Sr3Ga3NbSi2O14 (space group P321) (at 600 K) was studied in r²SCAN, where its cubic forces at classical thermal displacements percent of harmonic equals 21, its four phonon percent of heat carrying phonons scattering equals 25 and its tunnelling percent of conductivity equals 55. BiSbTe (space group Pnma) (at 300 K) was studied in r2SCAN+rVV10, where its cubic forces at classical thermal displacements percent of harmonic equals 21, its four phonon percent of heat carrying phonons scattering equals 15 and its tunnelling percent of conductivity equals 5. InGa2CrS6 (space group C2/c) (at 300 K) was studied in r²SCAN, where its cubic forces at classical thermal displacements percent of harmonic equals 18, its four phonon percent of heat carrying phonons scattering equals 19 and its tunnelling percent of conductivity equals 11. Within r²SCAN, tetragonal B1 Li1 Si2 (space group No. 137) (calculated at 600 K) is found to have a cubic forces at classical thermal displacements percent of harmonic of 22, a four phonon percent of heat carrying phonons scattering of 10 and a tunnelling percent of conductivity of 12. orthorhombic Ga1 Ho3 O6 (space group No. 36) (calculated at 600 K) was studied in r²SCAN, where its cubic forces at classical thermal displacements percent of harmonic equals 22, its four phonon percent of heat carrying phonons scattering equals 10 and its tunnelling percent of conductivity equals 17. Within r²SCAN, triclinic calcium pyrovanadate (Ca2V2O7) (space group No. 2) (calculated at 600 K) is found to have a cubic forces at classical thermal displacements percent of harmonic of 21, a four phonon percent of heat carrying phonons scattering of 21 and a tunnelling percent of conductivity of 47. Within r²SCAN, rhombohedral Al3 B4 La1 O12 (space group No. 155) (calculated at 300 K) is found to have a cubic forces at classical thermal displacements percent of harmonic of 12, a four phonon percent of heat carrying phonons scattering of 7 and a tunnelling percent of conductivity of 6. triclinic Cs4 Ga2 Se5 (space group No. 2) (calculated at 300 K) was studied in r2SCAN+rVV10, where its cubic forces at classical thermal displacements percent of harmonic equals 24, its four phonon percent of heat carrying phonons scattering equals 15 and its tunnelling percent of conductivity equals 37.